Computed values

* β-Si3N4(0001) slab terminated by 6.0 NH2 and 6.0 NH per square nanometer of surface, N atom (in CH5AlN; bonded to 2 H and Al; accepting 3 H bonds from N) of the adsorbed product of the step N-AlMe2* + NH3 → N-AlMe(NH2)* + CH4 (earlier: AlMe3 monomer binds at N-H and loses Me as CH4), 0.67 nm⁻² coverage: r²SCAN+rVV10 (remark: the product may have lower forms) bond length N-H 1.02 Å, bond length N-Al 1.87 Å, shortest hydrogen-bond length from H to its acceptor (accepted from N) 1.93 Å, height above the adsorbate-free surface's top heavy atom 0.8 Å